Calculated properties

rhombohedral As$_{2}$SSe$_{2}$ in #166, -1.5% biaxial strain in the (0001) plane by LDA -> strain energy per atom 4.188 meV per atom, mean biaxial stress (tension positive) -2.176 GPa
monoclinic Cd$_{3}$Hg$_{2}$Se$_{4}$Te in #8 by PBEsol -> calculated VBM–CBM gap 0.00 eV
orthorhombic N$_{2}$VZr in #51 by PBEsol+DMFT -> calculated VBM–CBM gap 0.00 eV
cubic MgNaP in #216, on the lattice of NaMgAs by r2SCAN -> average nearest-neighbor distance 2.808 Å, mean distance d$_{avg}$ of the 8 nearest atoms from the P site 2.808 Å
trigonal Hg$_{2}$Pt$_{3}$ in #164 by SevenNet-l3i5 (machine-learned potential) -> lowest optical phonon frequency at Γ (imaginary shown as negative) 23.04 cm-1
tetragonal AsCsK$_{2}$O$_{4}$ in #121, at 5 GPa by r2SCAN+D3(BJ)-ATM+SOC -> average volume per atom 17.8 Å³ per atom
monoclinic CaKO$_{4}$RbSn in #10 by PBEsol -> ΔH$_{f}$ -1.99 eV atom⁻¹
monoclinic AlGe in #8 by r2SCAN -> electronic density of states near the Fermi level (within about 0.2 eV) 0.193 states/eV per atom, mean magnitude of the group velocity on the Fermi surface 11.01 10⁵ m/s
L12 InPt$_{3}$ in #221, +0.75% uniaxial strain along [111] by PBEsol -> lowest optical phonon frequency at Γ (imaginary shown as negative) 100.6 cm-1
L12 MnNi$_{3}$, on the lattice of Ni3Pd by LDA+SOC -> electronic density of states near the Fermi level (within about 0.2 eV) 1.333 states/eV per atom, max. atomic spin moment m$_{s}$ 3.070 μB, magnitude of the largest atomic orbital magnetic moment 0.022 μB; vs experiment: unstrained MnNi3 (Pm-3m): ordered moment 3.18 μB (powder, for Mn, ordered, W = 0.905, neutron diffraction)
Zr2VIn3 in R-3m, on the lattice of Zr2VAl3 by PBEsol (remark: without LO-TO splitting) -> maximum zone-center phonon frequency (no LO-TO splitting) 427 cm-1
trigonal BaSb$_{2}$Sr$_{2}$ in #164 by PBEsol -> elastic constant C$_{11}$ 53.84 GPa, elastic constant C$_{12}$ 24.04 GPa, elastic constant C$_{13}$ 24.73 GPa, elastic constant C$_{44}$ 22.62 GPa